First-principles data

crystal  symmetry  case  method  remark  result
Zr-site Au in amorphous Zr$_{41}$Si$_{11}$N$_{48}$  -  mean over sites  DFT-r2SCAN  a learned potential made the glass  Bader charge of Au -0.47 e; Bader volume of Au 23.5 Å³; magnetic moment of Au 0 μB; distance from Au to its nearest atom 2.20 Å
Y/Ta co-substituted Pca2₁ Hf$_{0.5}$Zr$_{0.5}$O$_{2}$ (Y on 6.25% of cation sites, Ta on 6.25% of cation sites)  -  (001) film at 0% biaxial strain, one quasi-random Hf14Zr14Y2Ta2O64 cell, uniform polarization reversal with oxygen crossing the cation planes, through Pbcm  r2SCAN+rVV10  -  mean travel of the anions relative to the cations 0.700 Å; effective charge of an anion over its travel -2.03 e
an α-In2Se3-type monolayer of In2S2Se (S-In-Se-In-S from the bottom)  -  in a form with sixfold metals and the middle anion off-centre, on its own relaxed lattice  DFT (LDA)  not checked against measurements  energy relative to the polar form -121.97 meV per 5-atom cell
POF$_{3}$* → PF$_{2}$O* + F* on Rh(100)  -  -  optB88-vdW//rev-vdW-DF2  not checked against measurements  reaction energy (each species adsorbed separately) -0.76 eV
IrO2  P42/mnm  dissolved Zr, rich limits set by the pure elements or spontaneous vacancies, ignoring other compounds  optB86b-vdW on r2SCAN geometries  the same calculation in r2SCAN missed its lab check; this route is in doubt  equilibrium activation energy of diffusion by Ir vacancies, from its most stable site (Ir-rich) 7.57 eV; equilibrium activation energy of diffusion by Ir vacancies, from its most stable site (O-rich) 4.73 eV
monoclinic HfO2  P21/c  Sc on Hf's site next to Ti on Hf's site, charge 0, spin 1/2, about C1 symmetry, nucleus: Hf with 7 O at 2.03 to 2.22 Å, 2.15 Å from the atom with the most spin  DFT-HSE06  a lower, rearranged state exists; the isotropic part lacks core polarization  principal ¹⁷⁷Hf hyperfine value (smallest in size) -16.8 MHz; principal ¹⁷⁷Hf hyperfine value (middle in size) -17.7 MHz; principal ¹⁷⁷Hf hyperfine value (largest in size) -19.4 MHz
beta-Ga$_{2}$O$_{3}$  -  S$_{\mathrm{O}}$, charge +3, spin 1/2, on the O site with 3 Ga at a mean 1.91 Å, about C1 symmetry, nucleus: Ga with 5 O at 1.88 to 2.03 Å, 2.92 Å from the atom with the most spin  DFT-HSE06  this charge is never the stable one  quadrupole coupling eQVzz/h of ⁶⁹Ga 21.8 MHz; field-gradient asymmetry η 0.57; net spin on the atom (in its Voronoi cell) 0.004 electrons; net s spin on the atom (in its PAW sphere) -0.001 electrons; net p spin on the atom (in its PAW sphere) -0.001 electrons; net d spin on the atom (in its PAW sphere) 0.001 electrons
amorphous InGaZnO4 of low density (5.24 g/cm³)  -  13 O atoms (those within 4 Å of the defect) at an O vacancy with one H 2.1 Å away (charge -1; as H on metal; the missing O was bonded to 2 Ga and 1 Zn; the metals nearest to the vacant site are Ga at 1.4 Å, Ga at 1.4 Å, Zn at 1.9 Å, Ga at 3.8 Å and In at 3.8 Å)  DFT-r2SCAN  not checked against measurements; a learned potential made the glass; metals trap two of the electrons, and in HSE06 such forms are almost never as stable as charge +1; without the cell's charged background, about 0.2 eV higher per unit of positive charge  mean initial-state O 1s binding-energy shift (relative to the same atoms without the defect) -0.12 eV